Simulation summary

- WZ aluminum arsenide, -2% isotropic strain within the (10-10) plane: GGA-PBEsol wavenumber of the lowest-lying optical phonon at the Brillouin zone centre (negative if imaginary) 60.47 cm-1
- L10 AuCu (P4/mmm), -2% isotropic strain within the (001) plane: EAM (force field) (remark: doubtful: it relaxed to a cell whose proportions differ from the given one's by over 8%) wavenumber of the lowest-lying optical phonon at the Brillouin zone centre (negative if imaginary) 127.0 cm-1
- orthorhombic In$_{3}$AsSb$_{2}$ (Imm2): MACE-MPA-0 (machine-learned potential) wavenumber of the lowest-lying optical phonon at the Brillouin zone centre (negative if imaginary) 45.85 cm-1
- Heusler LiPd$_{2}$Ga (Fm-3m): PET-MAD-S 1.6 (machine-learned potential) wavenumber of the lowest-lying optical phonon at the Brillouin zone centre (negative if imaginary) 141.5 cm-1
- cubic In$_{2}$O (indium(I) oxide) (Pn-3m): PBEsol+SOC wavenumber of the lowest-lying optical phonon at the Brillouin zone centre (negative if imaginary) -85.88 cm-1
- hexagonal AcBr$_{3}$ (actinium tribromide) (P6$_{3}$/m): r²SCAN wavenumber of the lowest-lying optical phonon at the Brillouin zone centre (negative if imaginary) 57.17 cm-1, mean high-frequency relative permittivity 3.683, zero-frequency electronic refractive index (directional average) 1.919, extraordinary minus ordinary refractive index 0.072
- tetragonal CsSnI$_{2}$Br (P4/mmm), (001) in-plane biaxial strain of +2.4%, no out-of-plane cell relaxation: DFT-LDA wavenumber of the lowest-lying optical phonon at the Brillouin zone centre (negative if imaginary) -99.21 cm-1
- tetragonal Hf$_{2}$ZrCN$_{2}$ (I4/mmm): PET-OMat-S (machine-learned potential) wavenumber of the lowest-lying optical phonon at the Brillouin zone centre (negative if imaginary) 122.7 cm-1
- rhombohedral BiSbSe$_{3}$ (R3m), (0001) in-plane biaxial strain of +1%, no out-of-plane cell relaxation: PBE+D3(BJ) wavenumber of the lowest-lying optical phonon at the Brillouin zone centre (negative if imaginary) 46.97 cm-1
- ZnHgS2 (P4/mmm): PET-MAD-S 1.6 (machine-learned potential) wavenumber of the lowest-lying optical phonon at the Brillouin zone centre (negative if imaginary) -87.81 cm-1
- wurtzite cadmium selenide (P6$_{3}$mc), -1.6% isotropic strain within the (0001) plane: PW91 wavenumber of the lowest-lying optical phonon at the Brillouin zone centre (negative if imaginary) 31.57 cm-1
- PbSiO4 (Cmmm), on the lattice of HfSiO4: GGA-PBEsol wavenumber of the lowest-lying optical phonon at the Brillouin zone centre (negative if imaginary) -101.7 cm-1
- rhombohedral ordered Zr$_{0.5}$Hf$_{0.5}$O$_{2}$ (R-3m): GGA-PBEsol wavenumber of the lowest-lying optical phonon at the Brillouin zone centre (negative if imaginary) 107.0 cm-1, mean high-frequency relative permittivity 5.585, zero-frequency electronic refractive index (directional average) 2.363, extraordinary minus ordinary refractive index 0.002
- rhombohedral AgLi$_{6}$BiO$_{6}$ (R-3m): GGA-PBE wavenumber of the lowest-lying optical phonon at the Brillouin zone centre (negative if imaginary) -59.13 cm-1
- tetragonal NaGdO$_{2}$ (I4$_{1}$/amd), +2% isotropic strain within the (001) plane: PET-OMat-S (machine-learned potential) wavenumber of the lowest-lying optical phonon at the Brillouin zone centre (negative if imaginary) 94.13 cm-1
- InGa4AlN6 (P3m1): MACE-MPA-0 (machine-learned potential) wavenumber of the lowest-lying optical phonon at the Brillouin zone centre (negative if imaginary) 64.10 cm-1
- trigonal ordered Si$_{0.5}$Ge$_{0.5}$ (P3m1), +1.6% isotropic strain within the (0001) plane: GFN1-xTB (tight binding) wavenumber of the lowest-lying optical phonon at the Brillouin zone centre (negative if imaginary) 48.65 cm-1
- CuAu-ordered In$_{0.5}$Ga$_{0.5}$Sb, +2.4% [100] uniaxial strain: GGA-PBE wavenumber of the lowest-lying optical phonon at the Brillouin zone centre (negative if imaginary) 43.12 cm-1
- GeSe$_{2}$ (germanium diselenide), nanosheet: GGA-PBEsol wavenumber of the lowest-lying optical phonon at the Brillouin zone centre (negative if imaginary) 99.51 cm-1
- monoclinic PtCu$_{5}$ (C2/m): MACE-MPA-0 (machine-learned potential) wavenumber of the lowest-lying optical phonon at the Brillouin zone centre (negative if imaginary) 90.26 cm-1
- NdMo6Te8 (R-3): PET-OMat-S (machine-learned potential) wavenumber of the lowest-lying optical phonon at the Brillouin zone centre (negative if imaginary) 33.02 cm-1
- tetragonal ZrSiS (zirconium silicon sulfide) (P4/nmm), +1.2% isotropic strain within the (001) plane: GGA-PBEsol wavenumber of the lowest-lying optical phonon at the Brillouin zone centre (negative if imaginary) 127.9 cm-1
- tetragonal YScN$_{2}$ (P-4m2): MACE-MPA-0+D3(BJ) (machine-learned potential) wavenumber of the lowest-lying optical phonon at the Brillouin zone centre (negative if imaginary) 185.1 cm-1
- Li3BiO4 (Pmn21): PET-OMAD-S (machine-learned potential) wavenumber of the lowest-lying optical phonon at the Brillouin zone centre (negative if imaginary) 69.66 cm-1
- gamma-cuprous bromide, (001) in-plane biaxial strain of +3%, no out-of-plane cell relaxation: rev-vdW-DF2 wavenumber of the lowest-lying optical phonon at the Brillouin zone centre (negative if imaginary) 101.6 cm-1
- IrCo4Si10 (I4/mmm): MACE-MPA-0 (machine-learned potential) wavenumber of the lowest-lying optical phonon at the Brillouin zone centre (negative if imaginary) 78.49 cm-1
- InAlP2 (P-4m2), +1.6% biaxial strain in the (001) plane: GFN1-xTB (tight binding) wavenumber of the lowest-lying optical phonon at the Brillouin zone centre (negative if imaginary) 71.13 cm-1
- half-Heusler ScAuSn (F-43m): RPBE wavenumber of the lowest-lying optical phonon at the Brillouin zone centre (negative if imaginary) 140.9 cm-1
- InAlN2 (Pmn21), at 6 GPa: GGA-PBE wavenumber of the lowest-lying optical phonon at the Brillouin zone centre (negative if imaginary) 98.25 cm-1
- Al3InAs4 (P-43m), +0.5% uniaxial strain along [110]: GGA-PBE wavenumber of the lowest-lying optical phonon at the Brillouin zone centre (negative if imaginary) 68.80 cm-1
- monoclinic WSe$_{3}$ (tungsten triselenide) (P2$_{1}$/c): GGA-PBEsol wavenumber of the lowest-lying optical phonon at the Brillouin zone centre (negative if imaginary) 32.89 cm-1
- trigonal ordered Ti$_{0.5}$Zr$_{0.5}$S$_{2}$ (P3m1), -0.75% [11-20] uniaxial strain: PBE+D3(BJ) wavenumber of the lowest-lying optical phonon at the Brillouin zone centre (negative if imaginary) 20.62 cm-1